Calculations on RuH$_{2}$Cl$_{2}$ + SiH$_{4}$ → RuH$_{3}$Cl + SiH$_{3}$Cl (gas-phase ligand exchange) with PW6B95-D3(BJ) on a saddle from the learned potential OrbMol-v2 (remark: not checked against measurements; DFT didn't confirm this saddle) yield an electronic energy of the transition state for step 1 of 2 on the singlet pathway relative to the separated reactants of 29.9 kJ/mol and an E(TS) − E(separated reactants), triplet path of 98.6 kJ/mol. Calculations on the band of the Si-O stretch of OH bonded to Si (mixed with the motion of the slab's own bonds; the lower in wavenumber of 2 such; one mode per cell) at the reacting site before the step O-HfCl3* + H2O → O-HfCl2(OH)* + HCl (earlier: HfCl4 binds at O-H and loses Cl as HCl) on α-cristobalite SiO2(101) with 4.9 single silanols per nm² (1.6 nm² cell) with r²SCAN+rVV10 (remark: such values missed their lab check in r2SCAN+rVV10) yield a ν̃_harm of 929 cm^-1 and a harmonic frequency ω of the deuterated analog (D for H) of 908 cm^-1. With HSE06 on r²SCAN geometries, we obtain for an H atom (neighbours Ga at 1.59 Å (which has 3 O); nearest O at 2.61 and 2.66 Å) at an O vacancy holding two H (charge +2; as one H on metal and a hydroxyl; the missing O was bonded to 1 In and 2 Ga; nearest metals Ga at 2.0 Å, Ga at 2.1 Å, In at 2.4 Å, In at 3.0 Å and Ga at 3.7 Å) in amorphous In-Ga mixed oxide with a molar In-to-Ga ratio of 2:1 (remark: such values missed their lab check, which had only other elements; a learned potential made the glass) a C_Q(²H) of 0.072 MHz and a quadrupolar asymmetry parameter η$_{Q}$ of 0.16. With rev-vdW-DF2 with spin-orbit coupling, we obtain for an antiparallel bilayer of CaI2 in AbC AcB stacking (sites lettered from the bottom, anions in capitals) (remark: not checked against measurements) a valence-band maximum (VBM) at Γ vs. vacuum above the slab of -6.424 eV, a layer 1 contribution to the VBM (layers counted from the bottom) of 46 %, a layer 2 contribution to the VBM (layers counted from the bottom) of 54 %, a conduction band edge at M with respect to the vacuum level above the slab of -3.084 eV, a share of the CBM partial charge density in layer 1 from the bottom of 58 % and a share of the CBM partial charge density in layer 2 from the bottom of 42 %. Calculations on Ca migration by the vacancy mechanism in Mo2C in Pbcn (on Mo's site, paired with a vacancy of Mo, axes a < c < b, rich limits set by the pure elements or spontaneous vacancies, ignoring other compounds) with RPBE on r²SCAN geometries (remark: the same calculation in r2SCAN missed its lab check; diffusion in real samples may be far faster) yield a diffusion activation energy at the equilibrium vacancy concentration under Mo-rich conditions of 4.85 eV and a diffusion activation energy at the equilibrium vacancy concentration under C-rich conditions of 4.57 eV. With rev-vdW-DF2, we obtain for the elementary step cyclo[CH$_{2}$CH$_{2}$CH$_{2}$CH$_{2}$CH$_{2}$CH$_{2}$CHCH]* → cyclo[CH$_{2}$CH$_{2}$CH$_{2}$CHCH$_{2}$CH$_{2}$CHCH]* + H* on the Al/Cu-terminated θ-CuAl$_{2}$(101) surface a transition-state C–H bond length for the bond being broken of 1.81 Å, a modulus of the imaginary harmonic frequency of the transition structure on a rigid slab of 654 cm^-1, a Bader charge on the adsorbate in the transition state (net) of -0.61 e and an E$_{ZPE}$(TS) − E$_{ZPE}$(IS) of -0.22 eV. Calculations on V_In near the Al$_{2}$O$_{3}$/In-terminated InP(001) interface (distance into InP from interface 1 of 6.5 Å, interface 1 being the upper (001) face of InP with cation termination, against Al$_{2}$O$_{3}$, neighbours 4 P) with HSE06 (remark: one site in one model; shallow levels aren't counted; the defect moves or rebonds away from this site) yield a thermodynamically stable charge state for E$_{F}$ at the InP valence band maximum of 1 e and an equilibrium charge state with E$_{F}$ at the conduction band edge of InP of -3 e. With r²SCAN ΔSCF, we obtain for $\mathrm{Cu_{In}}$ in zinc-blende InP in #216 (charge -2, atom: In with 4 P at 2.53 to 2.59 Å, 4.1 Å from the defect) (remark: such values missed their lab check, which had only other elements; one k-point can split like atoms by about 0.3 eV) an In 3d core-level binding energy shift from the defect-free crystal of -0.59 eV, an In 3d BE shift due to initial-state effects, relative to the perfect lattice of -0.57 eV and a final-state term of the In 3d CLS (referenced to the defect-free bulk) of -0.02 eV. With r²SCAN+rVV10, we obtain for a surface Ni atom (bonded to 5 Si, and to Ta of the adsorbate; level with the adsorbate-free surface's top heavy atom) beside reacted Ta(NMe2)5 (split into C8H24N4Ta (on Ni and Si) and C2H6N (on Ni and Si)) on bare (010) surface of NiSi (space group Pnma, b < a and b < c) (areal coverage of 0.44 per square nanometer) (remark: the thin slab distorts; the surface is metastable, as it has a lower form; other products may be lower) a shortest Ni–Si bond length of 2.30 Å, a maximum Ni–Si bond length of 2.59 Å and a Ni–Ta(ads) bond length of 2.80 Å. With optB86b-vdW on r²SCAN geometries, we obtain for solute Re atoms in Nb$_{4}$N$_{3}$ (niobium nitride) in #139 (Δμ$_{i}$ ≤ 0 and vacancy E$_{f}$ ≥ 0 as the only bounds on the rich limits, no limits from other compounds) (remark: not checked against measurements; this route is in doubt) a Q$_{int}$ (equilibrium, Nb-rich, from the most stable site) of 7.62 eV and a Q$_{int}$ (equilibrium, N-rich, from the most stable site) of 9.63 eV. With r2SCAN, we obtain for an O atom (bonded to 3 In; 3.33 Å from the defect) at interstitial H (charge +1; as a hydroxyl; nearest metals Ga at 2.5 Å, In at 2.6 Å, In at 2.9 Å, In at 3.0 Å and In at 3.1 Å) in amorphous In-Ga mixed oxide with a molar In-to-Ga ratio of 3:1 (remark: not checked against measurements; a learned potential made the glass; without the cell's charged background, about 0.2 eV higher per unit of positive charge; with the core hole its sign may differ) an initial-state O 1s core-level shift (CLS) from the mean O binding energy in the defect-free film of -0.13 eV and an O 1s BE shift (initial state only, same atom, defective minus pristine) of 0.16 eV. With r²SCAN+rVV10 + harmonic transition-state theory on rescaled r²SCAN geometries and vibrations, we obtain for diffusion of interstitial iodine in IrSi (iridium silicide) in #62 (ground state I_Si with the Si atom pushed out, slow axis [100]) (remark: not checked against measurements; the lowest interstitial has a host atom off its site, which may take a high barrier to reach; the small cell strains the interstitial, raising its energy; the small cell strains the saddle, raising its energy; one saddle of the network is mostly a move of host atoms, with an assumed prefactor; a lower path may have been missed; most of the impurity would be trapped at vacancies, so a measured diffusivity would be lower; reaching this path from the most stable site may cost more) a common logarithm of the diffusion constant in m² s⁻¹ at 100 °C of -50.3, a common logarithm of the diffusion constant in m² s⁻¹ at 400 °C of -30.7, a common logarithm of the diffusion constant in m² s⁻¹ at 800 °C of -21.8, an Arrhenius activation energy E$_{a}$ of diffusion at 400 °C of 3.23 eV and a log₁₀ of the diffusivity prefactor in m²/s at 400 °C of -6.6. With HSE06, we obtain for the $\mathrm{Mg_{Si}}$-$\mathrm{O_{i}}$ associate in 4H-SiC in #186 (4H polytype, charge -1, spin 1/2, on the quasi-cubic site of Si, about Cs symmetry, nucleus: Si with 4 C at 1.81 to 1.88 Å, 1.81 Å from the atom with the most spin, mean of 2 alike) a Voronoi spin population of the atom of 0.007 electrons, a N$_{s}$↑ − N$_{s}$↓ in the atom's PAW sphere of -0.004 electrons, a local p-channel spin population (PAW-sphere projection) of -0.010 electrons and a N$_{d}$↑ − N$_{d}$↓ in the atom's PAW sphere of 0.012 electrons. Calculations on an O atom (bonded to 2 In and 2 Ga; 3.70 Å from the defect) at interstitial H (charge -1; as H on metal; nearest metals In at 1.8 Å, In at 1.9 Å, Zn at 3.0 Å, In at 3.2 Å and Ga at 3.2 Å) in amorphous In-Ga-Zn oxide (In:Ga:Zn = 3:2:1) with r2SCAN (remark: such values missed their lab check; a learned potential made the glass; usually not the lowest form at this charge; includes a lasting rearrangement of the glass; the sign means little, as η is near 1) yield a C_Q (e²qQ/h) of ¹⁷O of 2.52 MHz and a quadrupolar asymmetry parameter η$_{Q}$ of 0.95. With r²SCAN+rVV10, we obtain for a 3-atom Co cluster on Si(100)-(2×1), with one OH and one H on each dimer, and every OH on the same side of the row (lowest form found, including any reaction with the surface) (remark: this method missed its lab check; may include a change of the surface itself; an atom lies within the surface; the lowest form lies wholly beneath the top layer; it reacts with the surface, and a lower structure may well be missing; the reference is hcp Co, though this method puts fcc lower) a formation energy per atom with respect to bulk metal of 1.19 eV. With HSE06 ΔSCF on r²SCAN+rVV10 geometries, we obtain for an N atom (bonded to 2 C and Si) of intact adsorbed SiMe2(NMe2)2 on bare Si0.5Ge0.5(100), with buckled dimers (p(2×2)) (coverage 0.82 per nm²) (remark: its lab check passed, but had no case like this; one random arrangement of the alloy; at best metastable, as a reacted form is lower) a N 1s core-level binding energy (CLBE, from the surface's pre-adsorption vacuum level, aligned to one measured peak) of 404.52 eV. With PBEsol on r²SCAN geometries, we obtain for Mg at an Ti site in a-TiSi (averaged over sites) (remark: not checked against measurements; a learned potential made the glass; only 2 sites gave a value; sites were chosen for an easy hop of the host's atom) a relative activation energy for vacancy hopping vs Ti (barrier difference less binding) of -0.82 eV. Calculations on the gas-phase ligand exchange Ni(acac)2 + SiH(CH3)3 → NiH(acac) + Si(CH3)3(OC(CH3)(CHC(CH3)(O))) (acac: acetylacetonate) with r²SCAN-D4//ωB97X-D3(BJ) (remark: not checked against measurements; the saddle lies below the separated products; a ground state's spin is unsure) yield a H(TS) − H(separated reactants) at 298 K on the triplet (S = 1) surface of 69.6 kJ/mol. Calculations on one impact of a neutral 25 eV Ar atom on single-layer WS$_{2}$ (0° (normal) incidence, 1.08 Å from S at the surface top and 1.12 Å from W 1.6 Å below the top, 0 K, depth below the topmost host atom, negative for positions above it) with r²SCAN molecular dynamics (remark: one trajectory, not a mean) yield a potential energy gain after 67.4 fs of 14.57 eV, a potential energy gain after 85.5 fs of 16.90 eV, a potential energy gain after 100.3 fs of 17.08 eV, a potential energy gain after 127 fs of 17.02 eV, a potential energy gain after 140 fs of 16.60 eV and a potential energy gain after 180.6 fs of 7.96 eV. Calculations on an O atom (bonded to H and C, and to Zr of the surface; donating an H bond to O) of intact adsorbed CF3COOH on surface-hydroxylated m-ZrO$_{2}$($\bar{1}$11) (4.5 OH_br/nm²) (areal coverage of 0.75 per square nanometer) with HSE06 ΔSCF on r²SCAN+rVV10 geometries (remark: its lab check passed, but had no case like this; at best metastable, as a reacted form is lower; a bond of the surface opens) yield an O 1s core-level binding energy (CLBE, from the surface's pre-adsorption vacuum level, aligned to one measured peak) of 537.34 eV and an O 1s chemical shift referenced to the substrate's own O 1s line of 2.71 eV. Calculations on Ni(dmap)2 adsorbed on Al-terminated Ni2Al3(10-11) (dmap: 1-dimethylamino-2-propoxide) with r²SCAN+rVV10//rev-vdW-DF2 (remark: the same calculation in rev-vdW-DF2 missed its lab check on binding energies) yield a Gibbs adsorption energy within the harmonic approximation at 200 °C and 10 Pa of -4.00 eV, a Gibbs adsorption energy within the harmonic approximation at 300 °C and 10 Pa of -3.70 eV and a Gibbs adsorption energy within the harmonic approximation at 400 °C and 10 Pa of -3.40 eV. With r²SCAN+rVV10, we obtain for polar orthorhombic (Pca21) HfO2 with Ba on 6.25% of the cation sites and compensating vacancies on 3.12% of the O sites (clamped to the polar phase's (111) plane at +2% biaxial strain, in its own lowest orientation, one quasi-random Hf30Ba2O62 cell) (remark: not checked against measurements) a theoretical E$_{gap}$ (counting any defect levels) of 4.44 eV. Calculations on the reaction Ni(Me-amd)* → Ni* + Me-amd* on Si-terminated NiSi2(111) precovered with 5.2 CH3 per nm² (1.15 nm² cell, Me-amd: N,N'-dimethylacetamidinate) with rev-vdW-DF2 (remark: this method missed its lab check on clean surfaces' barriers; the barrier may be too high, as the path starts above the reactants' lowest state; the saddle has no imaginary mode on a rigid slab) yield an activation energy (E$_{a}$) relative to the adsorbed reactant state of 1.46 eV, an activation energy of the reverse reaction from the separately adsorbed products of 1.23 eV and a ΔΔE_TS (covered − clean, each vs. gas phase) of 0.62 eV. Calculations on adsorbed CHCCHCHO on Rh(100) with rev-vdW-DF2 yield a net QTAIM charge on the adsorbate of -0.75 e, a work function change upon adsorption at one adsorbate per 1.16 nm² of -0.50 eV and a highest adsorbate normal-mode frequency (harmonic approximation) of 3050 cm^-1.